Simulation summary

We ran r²SCAN+rVV10 on monoclinic K1 Ra1 S4 Ta1 (P2$_{1}$/m, no. 11) and found that its hole effective mass along b is 0.74 m₀, its effective mass of holes in a direction inclined at 7° to [10$\bar{1}$] is 2.3 m₀ and its effective mass of holes in a direction inclined at 6° to [101] is 13 m₀.
When monoclinic Na2 Np1 Te3 (C2/m, no. 12) is calculated with r²SCAN+rVV10, the effective mass of holes in a direction inclined at 8° to [101] is 2.9 m₀, the hole effective mass along b is 6.5 m₀ and the effective mass of holes in a direction inclined at 7° to [10$\bar{1}$] is 7.9 m₀.
When BeGaF5 (C2/c) is calculated with r2SCAN meta-GGA, the valence-band hole effective mass at an angle of 6° to the reciprocal axis a* is 3.8 m₀, the hole effective mass along b is 6.2 m₀ and the effective mass of holes at 6° to the c-axis is 15 m₀.
When Ca2Nb2O7 (P-1) is calculated with r2SCAN meta-GGA, the effective mass of holes in a direction inclined at 10° to [1$\bar{1}$1] is 15 m₀ and the effective mass of holes in a direction inclined at 21° to [1$\bar{1}$$\bar{1}$] is 33 m₀.
We ran r²SCAN+rVV10 on rhombohedral Ca2 Cl6 In1 Li1 (R3, no. 146) and found that its hole effective mass in the ab plane is 8.6 m₀ and its c-axis hole effective mass is 2.3 m₀.
We ran r2SCAN meta-GGA on tetragonal F3 Rb1 Sr1 (P4/mbm, no. 127) and found that its hole effective mass in the ab plane is 7.2 m₀.
We ran r2SCAN meta-GGA on CaPtP2O7 (Imma) and found that its m$_{h}$* (∥ a) is 0.16 m₀.
When orthorhombic Cl2 Co2 F5 K3 (Imm2, no. 44) is calculated with r²SCAN+U, the c-axis hole effective mass is 16 m₀ and the m$_{h}$* (∥ a) is 16 m₀.
We ran r2SCAN meta-GGA on monoclinic ordered AgSe$_{0.5}$S$_{1.5}$ (Cc, no. 9) and found that its hole effective mass along b is 1.2 m₀, its m$_{h}$ at 3° to [100] is 1.5 m₀ and its hole effective mass m$_{h}$* at 3° from the (001) normal is 4.1 m₀.
We ran r²SCAN+rVV10 on orthorhombic Ag1 Ba1 Gd1 S3 (Cmcm, no. 63) and found that its m$_{h}$* (∥ a) is 0.56 m₀, its c-axis hole effective mass is 1.3 m₀ and its hole effective mass along b is 1.4 m₀.
We ran r2SCAN meta-GGA on orthorhombic Ba2 Ga1 O5 Sc1 (Imma, no. 74) and found that its m$_{h}$* (∥ a) is 0.59 m₀ and its c-axis hole effective mass is 1.4 m₀.
When rhombohedral Ag3 S3 Y1 (R$\bar{3}$, no. 148) is calculated with r2SCAN meta-GGA, the hole effective mass in the ab plane is 1.1 m₀ and the c-axis hole effective mass is 0.43 m₀.
When monoclinic Mg2 O6 Ta1 V1 (P2$_{1}$/m, no. 11) is calculated with r²SCAN+U, the effective mass of holes at 3° to the c-axis is 6.4 m₀, the valence-band hole effective mass at an angle of 3° to the reciprocal axis a* is 9.7 m₀ and the hole effective mass along b is 22 m₀.
When monoclinic Ba1 C1 O3 (C2/c, no. 15) is calculated with r2SCAN meta-GGA, the effective mass of holes in a direction inclined at 5° to [101] is 2.5 m₀, the hole effective mass along b is 3.1 m₀ and the effective mass of holes in a direction inclined at 17° to [10$\bar{1}$] is 14 m₀.
We ran r²SCAN+rVV10 on K4BeBi2 (R-3m) and found that its hole effective mass in the ab plane is 2.9 m₀ and its c-axis hole effective mass is 13 m₀.
We ran r2SCAN meta-GGA on monoclinic Mg1 S7 Y4 (Cm, no. 8) and found that its hole effective mass m$_{h}$* at 2° from the (001) normal is 0.35 m₀, its m$_{h}$ at 2° to [100] is 1.5 m₀ and its hole effective mass along b is 2.3 m₀.